Simulation summary

AlGaZnS4 (space group I-4, no. 82) was studied in HISS, where its calculated minimum direct band gap equals 4.655 eV. Within HSE, MgHfSb (space group P4/nmm) is found to have a calculated band gap of 0.0 eV. Pb3SrSe4 (space group Cmmm, no. 65) was studied in LDA, where its calculated band gap equals 0.5 eV. ZnLaAs (space group P6_3/mmc, no. 194) was studied in HISS, where its volume equals 22 Å^3/atom.